DFT results

Within r2SCAN+rVV10, GaN(10-10) with each uppermost Ga singly capped by F and each uppermost N by H, at 6.1 adsorbed HF per nm² (lateral cell area of 0.99 nm²) (remark: a rebuilt layer, which a real surface needn't reach; from a provisional projection) is found to have an average H–N ICOHP of added H bonded to 1 N of -9.40 eV and a mean ICOBI per H–N bond, added H with 1 N neighbours of 0.84.